According to DFT (r2SCAN), Si: the Si(001) surface with 1 Br, 1 Cl, 1 Si and 1 H added, structure 3d7312 has an energy relative to the starting structure of -0.52 eV.